First-principles data

Crystal & Functional & Remark & Result \\
\hline
Mo-substitutional S in freestanding ML 2H-MoS$_2$ & hybrid DFT (HSE06) & not checked against measurements & formation energy when neutral (from α-S and bcc Mo) 7.17 eV; ΔE$_f$, neutral charge state, Mo-rich conditions 8.63 eV; ΔE$_f$, neutral charge state, S-rich conditions 4.24 eV \\
substitutional Zr on the W site next to S vacancy in freestanding 2H-WS$_2$ monolayer & hybrid DFT (HSE06) & not checked against measurements & formation energy when neutral (from hcp Zr, bcc W and α-S) 2.40 eV \\
Ti on W's site beside a vacancy of Se in free-standing monolayer 2H-WSe2 & hybrid DFT (HSE06) & not checked against measurements & formation energy when neutral (from hcp Ti, bcc W and solid Se) 2.10 eV \\
free-standing 2H-MoSe$_2$ monolayer with an Mo interstitial inside the layer & hybrid DFT (HSE06) & the same atoms are lower as another defect; not checked against measurements & zero-charge defect formation energy, bcc molybdenum metal reservoir 4.46 eV; ΔE$_f$, neutral charge state, Mo-rich conditions 4.46 eV; ΔE$_f$, neutral charge state, Se-rich conditions 6.77 eV \\
free-standing 2H-MoTe$_2$ monolayer with an Ti interstitial inside the layer & r2SCAN+rVV10 & not checked against measurements & neutral-defect formation energy with μ_Ti from hcp Ti 0.44 eV \\
I on S's site in free-standing monolayer 1T-SnS2 & hybrid DFT (HSE06) & not checked against measurements & E$_f$ (q = 0) vs. solid I and α-S 0.98 eV \\
Cu adatom on freestanding monolayer 1T-HfS$_2$ & r2SCAN+rVV10 & depends on the cell's size; not checked against measurements & E^f[D^0] with fcc Cu as the Cu reservoir 1.21 eV \\
Cr-for-B substitution in a suspended h-BN monolayer & rev-vdW-DF2 & depends on the cell's size; a lower bound, as the guest's own compounds aren't counted; not checked against measurements & defect formation energy in the neutral charge state, B-rich limit, bulk bcc Cr as the Cr reservoir 4.98 eV; defect formation energy in the neutral charge state, N-rich limit, bulk bcc Cr as the Cr reservoir 2.44 eV \\
H adatom on freestanding monolayer 1T-PtSe$_2$ & hybrid DFT (HSE06) & a hybrid suits the metal reservoir poorly; not checked against measurements & zero-charge defect formation energy, H$_2$ gas reservoir 0.93 eV \\